Calculated properties

Task: estimate the HSE06 on r2SCAN geometries result for an O atom (bonded to 2 In, 1 Ga and 1 Zn; 3.58 Å from the defect) at an O vacancy holding two H (charge 0; as two H on metals; the missing O was bonded to 2 Ga and 2 Zn; nearest metals Ga at 1.8 Å, Zn at 2.1 Å, Ga at 2.7 Å, Zn at 2.7 Å and Zn at 3.6 Å) in reduced-density amorphous InGaZnO4 (ρ = 5.24 g cm⁻³) (remark: such values missed their lab check; a learned potential made the glass; includes a lasting rearrangement of the glass).
Answer: quadrupole coupling C_Q of ¹⁷O 2.94 MHz